DFT results

Q: What does r²SCAN+rVV10 give for the band of the antisymmetric N-H stretch of weakly hydrogen-bonded NH2 bonded to Al (2 modes per cell) at the reacting site before the step N-H* + SiMe3(NMe2) → N-SiMe3* + HNMe2 on AlN(10-10) with NH2 and H coadsorbed one per site on all first-layer Al and N atoms respectively (0.9 nm² cell) (remark: rough for a hydrogen-bonded group)?
A: The anharmonic frequency (Morse estimate) is 3397 1/cm.

Task: estimate the r²SCAN+rVV10 result for the band of the N-H stretch of hydrogen-bonded NH2 bonded to two Si (the higher in wavenumber of 2 such; one mode per cell) at the reacting site before the step N-MoF5* + N2H4 → N-MoF4(NHNH2)* + HF (earlier: MoF6 binds at N-H and loses F as HF; one surface proton had also moved) on β-Si3N4(0001) with 6.0 NH2 and 6.0 NH per nm² (1.5 nm² cell) (remark: such values missed their lab check in r2SCAN+rVV10; rough for a hydrogen-bonded group).
Answer: anharmonic frequency (Morse estimate) 2767 1/cm

Q: What does r²SCAN+rVV10 give for the band of the O-H stretch of weakly hydrogen-bonded OH bonded to Si (the lower in wavenumber of 2 such; one mode per cell) at the reacting site before the step O-H* + O-MoCl4* → (O)2MoCl3* + HCl (earlier: MoCl5 binds at O-H and loses Cl as HCl) on amorphous SiO2 with 4.1 OH per nm² (1.5 nm² cell) (remark: such values missed their lab check in r2SCAN+rVV10; one small patch, and a learned potential made the glass; rough for a hydrogen-bonded group)?
A: The anharmonic frequency (Morse estimate) is 3362 1/cm.

Q: What does r²SCAN+rVV10 give for the band of the O-H stretch of weakly hydrogen-bonded OH bonded to two Al (one mode per cell) at the reacting site before the step O-HfCl3* + H2O → O-HfCl2(OH)* + HCl (earlier: HfCl4 binds at O-H and loses Cl as HCl) on hydroxylated α-Al2O3(0001) surface with 15.3 bridging OH groups per nm² (1.4 nm² cell) (remark: such values missed their lab check in r2SCAN+rVV10; rough for a hydrogen-bonded group)?
A: The anharmonic frequency (Morse estimate) is 3538 1/cm.

Task: estimate the r²SCAN+rVV10 result for the band of the antisymmetric N-H stretch of weakly hydrogen-bonded NH2 bonded to Si (one mode per cell) at the reacting site after the step N-H* + SiMe3(NMe2) → N-SiMe3* + HNMe2 on (2×1)-reconstructed Si(100) surface with each dimer capped by one NH2 and one H and all NH2 on the same side of the row (1.2 nm² cell) (remark: the product may have lower forms; rough for a hydrogen-bonded group).
Answer: anharmonic frequency (Morse estimate) 3418 1/cm